Crystal; System; Theory; Result
gaseous Ir(Me-amd)(C2H4)2; name: (N,N'-dimethylacetamidinato)bis(ethylene)iridium; ωB97X-D3(BJ); "shortest Ir-N distance (center to ligand) 2.081 Å; longest Ir-N distance (center to ligand) 2.086 Å; Ir-C distance (center to ligand) 2.097 Å; C2H4-Ir-C2H4 angle 96 degrees; smallest C2H4-Ir-N angle 100 degrees; largest C2H4-Ir-N angle 164 degrees"
gaseous Ir(Me-amd)(C2H4); name: (N,N'-dimethylacetamidinato)(ethylene)iridium; ωB97X-D3(BJ); "shortest Ir-N distance (center to ligand) 1.983 Å; longest Ir-N distance (center to ligand) 2.101 Å; shortest Ir-C distance (center to ligand) 2.068 Å; longest Ir-C distance (center to ligand) 2.076 Å; smallest C2H4-Ir-N angle 108 degrees; largest C2H4-Ir-N angle 172 degrees"
gaseous Ir(Me-amd)(C2H4)2⁺; doublet, cation of: (N,N'-dimethylacetamidinato)bis(ethylene)iridium; ωB97X-D3(BJ); "shortest Ir-N distance (center to ligand) 2.024 Å; longest Ir-N distance (center to ligand) 2.031 Å; shortest Ir-C distance (center to ligand) 2.160 Å; longest Ir-C distance (center to ligand) 2.165 Å; C2H4-Ir-C2H4 angle 95 degrees; smallest C2H4-Ir-N angle 101 degrees"
gaseous Ir(Me-amd)(CO)2⁺; doublet, cation of: dicarbonyl(N,N'-dimethylacetamidinato)iridium; ωB97X-D3(BJ); "shortest Ir-N distance (center to ligand) 2.025 Å; longest Ir-N distance (center to ligand) 2.031 Å; Ir-C distance (center to ligand) 1.911 Å; C-Ir-C angle 89 degrees; smallest C-Ir-N angle 104 degrees; largest C-Ir-N angle 167 degrees"
gaseous Ir(guan)3; guan: N,N'-diisopropyl-2-dimethylamidoguanidinato; PBE0-D3(BJ); "shortest Ir-N distance (centre to ligand) 2.072 Å; longest Ir-N distance (centre to ligand) 2.106 Å; intrinsic atomic orbital charge on the central Ir 0.97 e; Bader charge on the central Ir 1.26 e"